Simulation summary

HSE06-D3(BJ)//r2SCAN+rVV10 with a ωB97M-V cluster correction run on amorphous SiO2 with a surface OH concentration of 4.1 × 10¹⁴ cm⁻², etch step (*O)2Si(OH)2 + H2O(g) + H2O(g) → (*O)Si(OH)3 + *OH + H2O(g) (H2O breaking the Si-O back bond, with a second H2O as the proton's relay; once the site has reacted with 1 H2O), at the silicon atom originally bound to oxygen at 1.62, 1.63, 1.63 and 1.64 Å, with the 1.63 Å bond being cleaved, 1.45 nm² slab model (remark: not checked against measurements; one patch of a glass that a learned potential made; one site of one small amorphous model; the surface is metastable, as it has a lower form) finished: total adsorption energy of the two co-adsorbed reactants (negative for exothermic adsorption) = -1.30 eV, reaction energy ΔE_r (free reactants → free products) = -0.38 eV, energy change on forming the adsorbed products from the separated reactants = -0.90 eV, desorption energy E_des of the volatile product = 0.51 eV
rev-vdW-DF2//r2SCAN+rVV10 run on Si(100)-(2×1), with one H on each dimer atom, etch step (*Si)2(*SiH)Si(OH) + H2O(g) + NH3(g) → (*Si)2Si(OH)2 + *SiH2 + NH3(g) (H2O breaking the Si-Si dimer bond, with NH3 as the proton's relay), 1.18 nm² cell (remark: not checked against measurements) finished: total adsorption energy of both molecules before reaction, negative if bound = -0.90 eV, reaction energy ΔE = E(separated products) − E(separated reactants) = -0.99 eV, energy of the adsorbed product state with respect to the separated reactants = -1.56 eV, desorption energy of the volatile product = 0.57 eV